Calculated properties

Formula  Space group  Case  Theory  Remark  Result
Sc3GaN4  Cmmm  -  HSE06  -  calculated smallest direct gap 1.613 eV
GaBNAs  P-6m2  -1% uniaxial strain along [11-20]  PBE+D3(BJ)  -  energy relative to the unstrained cell 1.698 meV/atom; uniaxial stress, positive in tension -3.372 GPa
trigonal MoWS<sub>3</sub>Se  P3m1  -  PBE+D3(BJ)  -  lattice constant a 3.182 Å; lattice constant c 12.25 Å; density 7.035 g/cm³; mean distance to the nearest neighbour 2.426 Å
SbVC2  -  sheet, +2.4% biaxial strain in its plane  PBEsol  doubtful  electron affinity 5.21 eV
rock-salt BaTe  -  +1.2% axial strain in the [001] direction  GW (G0W0 from PBE)  -  calculated smallest direct gap 2.875 eV
hexagonal Mo<sub>3</sub>TaS<sub>6</sub>Te<sub>2</sub>  P-6m2  -  LDA  doubtful: it includes the strain energy of another functional's geometry  energy of formation -0.89 eV per atom
orthorhombic SnSi<sub>3</sub>O<sub>8</sub>  Immm  -  HSE06  -  calculated band gap 5.71 eV
orthorhombic Ga<sub>4</sub>Li<sub>12</sub>SO<sub>11</sub>  Amm2  -  r²SCAN+rVV10  -  calculated band gap 2.22 eV